First-principles data

r²SCAN+rVV10 run on La2Yb2Te5 (Pnma) finished: formation energy = -1.8 eV/atom
DFT-r2SCAN run on BaTi2Te4 (C2/m), (110) surface finished: surface energy = 0.3 J/m2
r²SCAN+rVV10 run on triclinic C13Sb2H2Br6 (P-1) finished: shear modulus = 15 GPa, Young's modulus = 38 GPa
DFT-r2SCAN run on Pd8Si (C2/m) finished: magnetic moment = 0.0 μB/atom
r²SCAN+rVV10 run on NiScAlS4 (Cc) finished: density = 3.44 g/cm³, energy above competing phases = 43 meV/atom, cohesive energy = 4.94 eV/atom
DFT-HSE06 run on tetragonal Tc5ReSr4Ba2O18 (I4/mmm) finished: density = 7.00 g/cm³, energy above competing phases = 12 meV/atom
DFT-r2SCAN run on cubic iron silicide Fe7Si(221) slab (Pm-3) finished: surface energy = 2.2 J/m2
DFT-r2SCAN run on tetragonal intermetallic Co3Ga4 (P4/mmm) (remark: not an altermagnet) finished: spin polarisation of a current along its best direction = 0.00 %, largest altermagnetic splitting = 0.00 eV, mean altermagnetic splitting = 0.000 eV